{"compound": "Fe2PtO", "space_group": "C2", "method": "r²SCAN", "volume [Å³/atom]": 13.6}
{"compound": "Ta2Ru5B2P", "space_group": "P4/mbm", "system": "99Ru nuclear gamma resonance (NGR) spectrum", "method": "r²SCAN", "mean isomer shift against Ru metal [mm/s]": -0.25}
{"compound": "Pd6Ag2P", "space_group": "Fm-3m", "method": "r²SCAN", "mean Bader basin volume (Pd) [Å³]": 16.6, "mean Bader basin volume (Ag) [Å³]": 17.0, "mean Bader basin volume (P) [Å³]": 10.2}
{"compound": "Ir2Ge3", "space_group": "R-3c", "method": "r²SCAN", "density [g/cm³]": 11.1}